When an In atom (neighbours O at 2.00, 2.07, 2.16, 2.18 and 2.46 Å; nearest metal Ga at 3.09 Å; 5.09 Å from the defect) at an O vacancy holding one H (charge 0; as H on metal; the missing O was bonded to 2 In and 1 Ga; nearest metals Ga at 2.0 Å, In at 2.1 Å, In at 2.2 Å, In at 3.2 Å and Zn at 3.3 Å) in amorphous indium gallium zinc oxide with an atomic ratio of In:Ga:Zn = 1:2:1 is calculated with LAK on r2SCAN geometries (remark: not checked against measurements; a learned potential made the glass; it may ionize in a larger cell; the isotropic part lacks core polarization; this form is never the stable one in HSE06), the a_iso(¹¹⁵In) is 101 MHz, the ¹¹⁵In A-tensor principal value (smallest by absolute value) is 98.0 MHz, the ¹¹⁵In HFCC (intermediate-magnitude principal component) is 99.0 MHz and the principal value of A(¹¹⁵In) with the largest magnitude is 105 MHz.
We ran harmonic transition-state theory on RPBE//rev-vdW-DF2 on the reaction SiH(CH3)3* → SiH(CH3)2* + CH3* on Ir(111) precovered with 2.5 Me-amd per nm² (1.61 nm² cell, Me-amd: N,N'-dimethylacetamidinate) (remark: may be too fast, as any rise to the separated fragments isn't counted; the reactant is unbound in this method, so this means little) and found that its lg(k_fwd/s⁻¹) at 200 °C is -19.0, its lg(k_fwd/s⁻¹) at 300 °C is -13.7 and its lg(k_fwd/s⁻¹) at 400 °C is -10.1.
We ran rev-vdW-DF2 on an ordered monolayer of the silanetriol C4H12O3Si (O-H* + R-Si(OH)3 → O-Si(OH)2R* + H2O, R = butyl) on α-quartz SiO2(10-10) with 7.6 vicinal silanols per nm² (grafting density 3.82 molecules/nm², 1 per simulation cell) (remark: not checked against measurements; the silanes aren't cross-linked) and found that its grafting energy per molecule from the vapour onto the ungrafted surface (favourable when negative) is -0.85 eV and its monolayer formation energy per unit area from the uncoated surface and the gas (negative if favourable) is -3.2 eV/nm².
When B on Ga's site next to In on Ga's site in wurtzite GaN (space group P63mc) (charge +1, spin 1/2, about C1 symmetry, nucleus: N with 4 Ga at 1.95 Å, 2.98 Å from the atom with the most spin) is calculated with PBEsol on HSE06 geometries, the ¹⁴N isotropic hyperfine coupling constant is 3.14 MHz, the nitrogen-14 anisotropic hyperfine parameter (A∥ − a)/2 is 3.03 MHz, the CQ(¹⁴N) is 0.30 MHz and the site spin magnetisation (Voronoi-cell integration) is 0.057 electrons.
We ran RPBE at r2SCAN's lattice on a P_Si-F_i pair in zinc-blende SiGe (an ordered alloy, charge 0, Cs symmetry, local vibrational mode: the highest of 7, mostly of atoms other than the defect's F and P) and found that its harmonic frequency calculated in the 64-atom host supercell with one k-point is 426 cm-1.
We ran r2SCAN on a Ga atom (bonded to 4 O at 1.84 to 1.88 Å) (the higher in coupling of 2 such) in amorphous oxide of Ga and Zn in the atomic ratio 5:1 (defect-free, melt-quenched sample 3) (remark: such values missed their lab check; a learned potential made the glass) and found that its ⁷¹Ga QCC (C_Q) is 24.7 MHz and its asymmetry parameter of the nuclear quadrupole interaction is 0.41.
We ran PBEsol on Cr diffusion along the (10-12)[1-210] symmetric tilt grain boundary in hcp Ru (remark: the same calculation in r2SCAN missed its lab check) and found that its energy penalty for substitutional occupancy by Cr relative to its most stable state there is 0.00 eV, its energy of the Cr_Ru–v_Ru pair above the most favourable Cr configuration there is 1.71 eV and its E(Cr interstitial or interstitialcy) − E(most stable Cr state there) is 3.32 eV.
When a Pca2_1 ZrO2 (001) slab in vacuum (6 cation layers) (polar axis along c, 1×2 supercell (53 Å²) with 2 OH⁻ adsorbed on the positive surface and 2 H⁺ on the negative, 1 Ge substituting for Zr in the negative surface's outermost cation layer) is calculated with r2SCAN+rVV10 (remark: not checked against measurements), the dopant-induced mean bond-vector change of cation layer 1 (layers counted from the polarization's positive face) is 0.00 angstrom, the dopant-induced mean bond-vector change of cation layer 2 (layers counted from the polarization's positive face) is 0.01 angstrom, the dopant-induced mean bond-vector change of cation layer 3 (layers counted from the polarization's positive face) is 0.02 angstrom, the dopant-induced mean bond-vector change of cation layer 4 (layers counted from the polarization's positive face) is 0.06 angstrom, the dopant-induced mean bond-vector change of cation layer 5 (layers counted from the polarization's positive face) is 0.23 angstrom and the dopant-induced mean bond-vector change of cation layer 6 (layers counted from the polarization's positive face) is 0.44 angstrom.
We ran HSE06 ΔSCF on r2SCAN+rVV10 geometries on a C atom (bonded to 2 H, N and C; one of 4 alike) of intact adsorbed SiH2(NEt2)2 on bare m-ZrO2(-111) surface (at a coverage of 0.75/nm²) (remark: not checked against measurements) and found that its core-level C 1s binding-energy shift relative to C bonded to 2 H, N and C in gaseous SiH2(NEt2)2 is -0.60 eV.
We ran r2SCAN on HSE06 geometries on a Fe_Mg center in periclase (MgO) (charge -1, spin 3/2, about D2h symmetry, nucleus: Fe with 6 O at 2.22 to 2.23 Å, part of the defect and with the most spin) (remark: transition-metal guests' couplings missed their lab check; the orbital term is left out, and may be large) and found that its A_iso(⁵⁷Fe) is -19.2 MHz and its anisotropic ⁵⁷Fe hyperfine coupling constant b (A∥ = a + 2b) is -3.39 MHz.
When the reaction AlH* → Al* + H* on Al/Cu-terminated η2-CuAl(001) (axes b < c < a) is calculated with harmonic transition-state theory on optB88-vdW//rev-vdW-DF2 (remark: the same calculation in rev-vdW-DF2 missed its lab check on barriers), the lg(k_fwd/s⁻¹) at 200 °C is 7.4, the lg(k_fwd/s⁻¹) at 300 °C is 8.3, the lg(k_fwd/s⁻¹) at 400 °C is 9.0 and the base-10 logarithm of the per-site reverse rate constant in s⁻¹ at 300 °C and unit coverages is 9.3.
When a Te_O center in corundum (Al2O3) (total magnetic moment 0 μB for q = +6 and 1 μB for q = +5) is calculated with HISS (remark: it has rearranged away from the named sites; the same atoms are lower as another defect; an unsure charge correction), the generalized coordinate change ΔQ, charge states +6/+5 is 4.78 amu^½ Å and the max. atomic displacement, +6/+5 is 0.35 angstrom.
We ran r2SCAN+rVV10 on tetragonal P4mm PbTiO3 (001) grown on a SrO-terminated SrRuO3(001) bottom electrode and capped with a Pd(001) top electrode, in short circuit (17 cation planes thick, ending in TiO2, cubic perovskite SrRuO3 and fcc Pd strained to fit the film, abrupt single-domain model) (remark: not checked against measurements; carriers spilled into the film in r2SCAN+rVV10, so barriers and fields reflect a pinned band edge, not the interface) and found that its first-order offset voltage applied to the top electrode to make Pup and P_down equally stable is -0.39 V.
When H out-diffusion at the Si/Ti-terminated TiSi(210) surface (axes b < c < a, 1.0 H atoms/nm², from its most stable site up to 2.15 Å deep to that on the surface, no tunneling) is calculated with BEEF-vdW + harmonic transition-state theory on rescaled rev-vdW-DF2 geometries and vibrations (remark: not checked against measurements), the log₁₀(k/s⁻¹) at 200 °C is 8.8, the log₁₀(k/s⁻¹) at 300 °C is 9.6 and the log₁₀(k/s⁻¹) at 400 °C is 10.1.
We ran LAK on r2SCAN geometries on an O atom (bonded to 4 In; 3.97 Å from the defect) at an O vacancy holding one H (charge +1; as H on metal; the missing O was bonded to 2 In and 2 Zn; nearest metals Zn at 1.9 Å, In at 2.0 Å, Zn at 2.3 Å, In at 2.4 Å and Zn at 3.3 Å) in amorphous oxide of In and Zn in the atomic ratio 1:2 (remark: such values missed their lab check; a learned potential made the glass) and found that its ¹⁷O NMR quadrupolar coupling parameter C_Q is 3.13 MHz.
We ran r2SCAN molecular dynamics on the recoil ejection of SiF from the surface of initially bare β-Si3N4(10-10), then modified (added HF: 0.8 per nm²) (15.37 eV center-of-mass recoil of SiF along the outward normal, with its Si atom 1.58 Å below the highest atom and 3 Si-N bonds to the substrate, cell area 1.32 nm², T = 0 K, one trajectory) and found that its potential energy change at 96.31 fs is 12.04 eV.